Computed values

N_O in V2ThPbO8 in I-4, No. 82 was studied in r2SCAN, against HSE06's band edges, where its position of the defect's donor level below E_CBM equals 2.35 eV, its acceptor level position above Ev equals 1.17 eV and its depth of the deepest CTL from the closest band edge equals 1.17 eV.
Within BEEF-vdW, Pd3Ca in Pm-3m, No. 221 is found to have a mean atomic volume of 18.1 Å³ per atom.
Be2P2Se6 in P-1, No. 2 was studied in HSE06+D3, where its ΔHf equals -0.30 eV atom⁻¹.
Within VASP (PBEsol), Si with 47% Ge, doped with 10^20.18 cm⁻³ Ga, grown at 900 °C (remark: in holes, at the solubility limit) is found to have a log10 of the maximum achievable doping in cm⁻³ of 20.65.
Within our DFT code (PBEsol), Al2O3: the α-Al2O3(0001) surface with 2 Cl and 2 H added, structure daf553 is found to have a net change in energy since the start of -1.09 eV.
Within DFT-r2SCAN, Zn2BaF6 in P-31m, No. 162 is found to have a mean surface energy of the equilibrium morphology of 0.46 J m-2, a Wulff area fraction of the main facet family of 94 %, a flatness of the Wulff construction of 1.05, an elongation of the crystal's equilibrium form of 1, an equilibrium morphology sphericity of 0.90 and an energy of formation of a 5 nm nanocrystal of -3.064 eV atom⁻¹.
L12 Pt3Pb in Pm-3m was studied in DFT-PBE, where its ΔHf equals -0.07 eV atom⁻¹.
Ru: the Ru(0001) surface with 1 C, 2 N and 2 H added, structure 5b8991 was studied in our DFT code (PBEsol), where its net change in energy since the start equals -4.00 eV.
Sn3Ti5C3 in P3m1, No. 156 was studied in DFT-r2SCAN (remark: the magnetic order is undecided), where its total magnetic moment per atom equals 0.03 Bohr magnetons per atom.
Within r2SCAN+rVV10, Mg2P2Se6 in R-3 is found to have a total magnetic moment per atom of 0.00 Bohr magnetons per atom.
Within DFT-r2SCAN, tetragonal Ni3Ta is found to have a total magnetic moment per atom of 0.00 Bohr magnetons per atom.
Within DFT-r2SCAN, B-Ta2O5 is found to have a density of 8.75 g/cc, a decomposition energy (negative if stable) of -112 meV per atom and a cohesive energy per atom of 7.39 eV atom⁻¹. As measured, Ta2O5 (phase not stated) has a density of 8.2 g/cm³ (printed as specific gravity). As measured, Ta2O5 (rhombic) has a cohesive energy of 7.1745 eV per atom (0 K).
Within HSE (33% exact exchange) defect energies in mass action, GaSb, doped with 10^18.92 cm⁻³ Cd, grown at 400 °C with anion share 0.7 (remark: an upper limit) is found to have a log10 of the compensating charge density in cm⁻³ of 12.
Neutral v_O in NbMnSr2O6 in I4/m, No. 87 (at the O-rich extreme) was studied in DFT-r2SCAN, where its defect formation enthalpy ΔHf equals 4.58 eV.
The (100) face of Sn2Ni2La in P4/nmm, No. 129 was studied in DFT-r2SCAN, where its adsorption energy of intact CH4 (r²SCAN) equals -0.20 eV.
BAs doped to 10^18.72 cm⁻³ with beryllium and grown at 900 °C with the anion chemical potential a fraction 0.33 of the way from the anion-poor to the anion-rich limit was studied in HSE (25% exact exchange, 33% in cubic BN) defect energies in mass action, where its log10 of the free hole concentration p in cm⁻³ equals 18.72 and its supersaturation (μ − μ_sat) equals -0.152 eV.